First-principles data

- SnHf3S8 [P-3m1, trigonal]: r2SCAN+D3(BJ)-ATM volume 22.8 Å³/atom
- Ni4MgS8 [R-3m, rhombohedral], Sn_Ni (site 2 of 2), 1-in-8 replacement: SevenNet-l3i5 (machine-learned potential) substitution energy 0.00 eV
- Zn3Hg2S2Se3 [Cm, monoclinic], Ga_Hg (next to 3 S and 1 Se), 1-in-6 replacement: revPBE (remark: doubtful: the moment doesn't fit the electron count, so bands are partly filled on this k-mesh) net spin moment of the cell 0.546 μB, largest spin moment on one atom 0.033 μB
- ZnMg2O3 [P-3m1, trigonal], V_Zn^0, 24 atoms per supercell: HSEsol theoretical widest gap near the Fermi level 4.299 eV, theoretical gap between filled and empty levels 0.000 eV, net spin moment of the cell 2 μB, largest spin moment on one atom 0.259 μB
- ordered Al0.5Ga0.5As [Cm, monoclinic], (010)-oriented surface, 6.0 Å thin film: GLLB-SC theoretical smallest direct gap 2.296 eV
- Pt4Y3 [R-3, rhombohedral], In_Pt (site 1 of 3), 1-in-16 replacement: r2SCAN lattice constant a 13.32 Å, lattice constant c 5.681 Å, mean distance from the doped site to its 8 nearest neighbours 2.989 Å, change in volume per atom 1.420 %
- YScAlN3 [C2/m], (100) surface, 4.8 Å film: LDA (remark: doubtful: it includes the strain energy of another functional's geometry) surface energy 2.65 J/m2
- B12AsP [R3m, rhombohedral], V_B^0 (site 3 of 4), 56 atoms per supercell: PBEsol net spin moment of the cell 1 μB, largest spin moment on one atom 0.055 μB
- NiPtGeSi [Pmn21, orthorhombic]: PBEsol shear modulus (Hill average) 71.59 GPa, Young's modulus (Hill average) 188.3 GPa
- Pt [Fm-3m], (111) surface, 16.0 Å film: PBE surface energy 1.56 J/m2; vs experiment: Pt (Fm-3m): mean surface energy = 2.28 J/m² (at the melting point)
- Si3C2Sn [P3m1], (11-20) surface, 7.0 Å film: r2SCAN density of states within about 0.2 eV of the Fermi level 0.149 states/eV per atom
- ZnCdSiGeO6 [R3]: GW (G0W0 from PBE) theoretical band gap 3.91 eV
- LaAu3 [P63/mmc], (0001) surface, 7.1 Å film: PBEsol mean distance to the nearest neighbour 2.924 Å, distance between the film's outermost nuclei 4.627 Å, shortest distance between two atoms 2.885 Å
- ordered Zn0.5Cd0.5S [Cm, monoclinic]: PBE formation energy -0.71 eV/atom
- ordered W0.25Mo0.75S2 [P-6m2, hexagonal]: LDA theoretical widest gap near the Fermi level 0.648 eV, theoretical gap between filled and empty levels 0.648 eV
- beta-NaFeO2-type zinc germanium dinitride, (010)-oriented surface, 9.7 Å thin film: HSE06@PBE theoretical band gap 2.81 eV; vs experiment: ZnGeN2 (Pna21): band gap = 3.4 eV (vapor-liquid-solid grown, photoluminescence)
- RuGe [Pm-3m, cubic], V_Ru^0, Ru-rich case, periodic cell with 32 atoms: vdW-DF (remark: doubtful: it includes the strain energy of another functional's geometry) formation energy 0.42 eV
- Li16Nb2P8O [R-3]: MACE-MPA-0 (machine-learned potential) elastic constant C44 29.54 GPa, highest zone-centre vibration of the computed cell 425.1 cm⁻¹, Poisson's ratio (Hill average) 0.253, longitudinal speed of sound in a polycrystal 6.459 km/s, transverse speed of sound in a polycrystal 3.713 km/s, elastic Debye temperature 486.8 K
- tetragonal barium lead oxide [I4/mcm, tetragonal], (100)-oriented surface, 6.0 Å thin film: PBE+D3 electron affinity 4.68 eV
- Ag3CsS2 [C2/m, monoclinic], (100)-oriented surface, 7.3 Å thin film: PBEsol surface energy 0.49 J/m2
- CuNaSe [P4/nmm, tetragonal], (100)-oriented surface, 8.1 Å thin film: MACE-MPA-0 (machine-learned potential) surface energy 0.38 J/m2
- Hf2CSi [Pmn21, orthorhombic], (100)-oriented surface, 6.4 Å thin film: PBE density of states within about 0.2 eV of the Fermi level 0.375 states/eV per atom
- ordered GaTe0.5Se0.5 [P3m1, trigonal], V_Se^0 (site 3 of 4), 48 atoms per supercell: PBE+D3(BJ) mean outward shift of the defect site's first shell of neighbours -0.246 Å, largest shift of a host atom 0.495 Å
- InGaSSe [R3m], Pb substituting for In, 1 in 7: PBE+D3(BJ) substitution energy 1.50 eV